crystal & space group & case & method & remark & result \\
\hline
Al1 Ga3 N3 Sb1 & #6 & - & DFT (PBEsol) & - & frequency of the lowest Γ-point optical mode (negative values denote imaginary frequencies) 80.18 cm⁻¹ \\
Cd4 Se3 Sn1 Te2 & #160 & lattice parameters set to Pb4SnSe3Te2 values & DFT (PBEsol) & doubtful: a control may not isolate what it is meant to, or may not be quite as described & frequency of the lowest Γ-point optical mode (negative values denote imaginary frequencies) -38.40 cm⁻¹ \\
Hf3InB & Pm-3m & - & DFT-LDA & - & frequency of the lowest Γ-point optical mode (negative values denote imaginary frequencies) 118.2 cm⁻¹ \\
strontium ruthenium rhodium phosphide (SrRuRhP2) & #119 & - & DFT (PBEsol) & - & frequency of the lowest Γ-point optical mode (negative values denote imaginary frequencies) 95.58 cm⁻¹; basal-plane ρ_e-ph at 300 K 29.39 μΩ-cm; c-axis ρ_e-ph at 300 K 47.73 μΩ-cm; EPC constant λ 0.415; conduction-electron mean free path at 300 K 5.843 nm \\
Pt1 S2 Sn1 Te2 & #156 & - & r2SCAN+D3(BJ) & - & frequency of the lowest Γ-point optical mode (negative values denote imaginary frequencies) 25.03 cm⁻¹ \\
ordered In0.5Ga0.5S & #160 & uniaxial [0001] strain of -0.5% & r2SCAN+D3(BJ) & - & frequency of the lowest Γ-point optical mode (negative values denote imaginary frequencies) 22.54 cm⁻¹ \\
I2 K4 O1 & #139 & - & DFT (PBEsol) & - & frequency of the lowest Γ-point optical mode (negative values denote imaginary frequencies) 41.21 cm⁻¹; relative permittivity ε_r (electronic contribution, averaged over directions) 3.059; direction-averaged n(0) 1.749 \\
Hf2RhNi & P4/mmm & - & HISS & - & frequency of the lowest Γ-point optical mode (negative values denote imaginary frequencies) 71.84 cm⁻¹ \\
zinc zirconium titanium nitride (Zn3Zr2TiN6) & #12 & - & DFT (PBEsol) & - & frequency of the lowest Γ-point optical mode (negative values denote imaginary frequencies) -124.2 cm⁻¹ \\
hafnium phosphide (Hf3P4) & #166 & - & DFT (r2SCAN) & - & frequency of the lowest Γ-point optical mode (negative values denote imaginary frequencies) -32.67 cm⁻¹ \\
intermetallic PtCuAgZn & #99 & - & hybrid DFT (HSE06) & - & frequency of the lowest Γ-point optical mode (negative values denote imaginary frequencies) 91.14 cm⁻¹ \\
barium magnesium rhodium nitride (BaMgRh2N2) & #123 & lattice parameters set to CaMgRh2N2 values & PET-OMAD-S (machine-learned potential) & - & frequency of the lowest Γ-point optical mode (negative values denote imaginary frequencies) -72.18 cm⁻¹ \\
Ga3 In1 Se2 Te2 & #160 & ε_biax = +0.5% in the (0001) plane & PET-OMat-S+D3(BJ) (machine-learned potential) & - & frequency of the lowest Γ-point optical mode (negative values denote imaginary frequencies) 17.35 cm⁻¹ \\
bismuth silver gallium sulfide (BiAg2GaS4) & #82 & - & DFT (PBEsol) & - & frequency of the lowest Γ-point optical mode (negative values denote imaginary frequencies) 21.56 cm⁻¹; relative permittivity ε_r (electronic contribution, averaged over directions) 8.529; direction-averaged n(0) 2.920 \\
3R-tantalum diselenide & - & +4.5% shear, axes [1-100] and [11-20] & r2SCAN+D3(BJ) & - & frequency of the lowest Γ-point optical mode (negative values denote imaginary frequencies) 139.7 cm⁻¹ \\
Ba1 Nb1 O8 P2 & #12 & uniaxial [100] strain of +0.75% & DFT (PBEsol) & - & frequency of the lowest Γ-point optical mode (negative values denote imaginary frequencies) 49.68 cm⁻¹ \\
SrNiSeO6 & P312 & - & MACE-MPA-0 (machine-learned potential) & - & frequency of the lowest Γ-point optical mode (negative values denote imaginary frequencies) 104.7 cm⁻¹ \\
magnesium scandium titanium nitride (MgScTi2N) & #123 & - & PET-MAD-S 1.6 (machine-learned potential) & - & frequency of the lowest Γ-point optical mode (negative values denote imaginary frequencies) 213.5 cm⁻¹ \\
intermetallic AgAuSn & #107 & - & AM05 & - & frequency of the lowest Γ-point optical mode (negative values denote imaginary frequencies) 97.37 cm⁻¹ \\
cesium gold fluoride (Cs2AuF) & #166 & - & hybrid DFT (HSE06) & - & frequency of the lowest Γ-point optical mode (negative values denote imaginary frequencies) 39.39 cm⁻¹ \\
cobalt hafnium silicide (Co2HfSi2) & #139 & ε_biax = -0.75% in the (100) plane & DFT (r2SCAN) & - & frequency of the lowest Γ-point optical mode (negative values denote imaginary frequencies) 144.4 cm⁻¹ \\
ZrCu2Sn & Fm-3m & - & vdW-DF-C09 & - & frequency of the lowest Γ-point optical mode (negative values denote imaginary frequencies) 151.3 cm⁻¹ \\
Zn2SnSiP4 & I-4 & - & DFT (PBEsol) & - & frequency of the lowest Γ-point optical mode (negative values denote imaginary frequencies) 89.47 cm⁻¹; relative permittivity ε_r (electronic contribution, averaged over directions) 11.57; isotropic average of the lattice thermal conductivity tensor at 300 K 27.06 W/mK; phonon thermal conductivity κ_ph in the plane normal to c at 300 K 27.79 W/mK; c-axis κ_lat at 300 K 25.59 W/mK; isotropic average of the lattice thermal conductivity tensor at 300 K in the absence of isotopic disorder 29.33 W/mK \\
B8 aluminum phosphide & - & 8 GPa & DFT (PBEsol) & - & frequency of the lowest Γ-point optical mode (negative values denote imaginary frequencies) 225.4 cm⁻¹ \\